Computed values

SrTl, (110) thin film, about 8 Å thick, with Li for the outermost Sr
functional: r²SCAN
density of states within about 0.2 eV of the Fermi level: 0.691 states/eV per atom

CoFe2Ni2Pt in P4mm, #99, (110) surface plane, 3.6 Å film
functional: GGA-PBEsol
density of states within about 0.2 eV of the Fermi level: 1.144 states/eV per atom
spin polarisation near the Fermi level: -57.42 %
largest spin moment on one atom: 2.933 μB

AgBiSn in R-3m, #166, (11-20) surface plane, 6.7 Å film
functional: GGA-PBEsol
remark: doubtful
density of states within about 0.2 eV of the Fermi level: 0.440 states/eV per atom

Hf2N3Sc in P-3m1, #164, (10-10) surface plane, 11.0 Å film
functional: rev-vdW-DF2
density of states within about 0.2 eV of the Fermi level: 0.278 states/eV per atom

CoNi3Pd in R3m, #160, (11-20) surface plane, 7.6 Å film
functional: GGA-PBEsol
density of states within about 0.2 eV of the Fermi level: 1.441 states/eV per atom
spin polarisation near the Fermi level: -75.59 %
largest spin moment on one atom: 1.953 μB

Hf2Mg3 in R-3m, #166, (11-20) surface plane, 11.1 Å film
functional: r²SCAN
density of states within about 0.2 eV of the Fermi level: 0.641 states/eV per atom

CrTiV4 in C2/m, #12, (010) surface plane, 6.2 Å film
functional: GGA-PBEsol
density of states within about 0.2 eV of the Fermi level: 1.411 states/eV per atom

AgPtY, (010) thin film, about 14 Å thick (on the ordered crystal's own axes)
functional: TM
density of states within about 0.2 eV of the Fermi level: 0.493 states/eV per atom